crystal & space group & theory & B0 [GPa] \\
\hline
TiRuNiAl & P4mm & MACE-MPA-0 (machine-learned potential) & 183 \\